DFT results

zinc(II) selenide (ZnSe) in P42/mnm, #136; PBEsol; lowest optical phonon at the zone centre (negative if imaginary) 19.53 cm⁻¹; mean electronic relative permittivity 6.909; mean lattice thermal conductivity at 300 K 7.445 W/(m K); lattice thermal conductivity across the c axis at 300 K 6.470 W/(m K); lattice thermal conductivity along the c axis at 300 K 9.397 W/(m K); mean lattice thermal conductivity at 300 K with a single isotope of each element 7.691 W/(m K); vs lab value: ZnSe (F-43m): thermal conductivity 0.19 W/(cm K) (300 K, lattice part), thermal conductivity 18 W/(m K) (300 K, CVD material); ZnSe (cubic, F-43m): electronic permittivity 5.9
Cr3Ru in Immm; r2SCAN (remark: without LO-TO splitting); top optical phonon 304 cm-1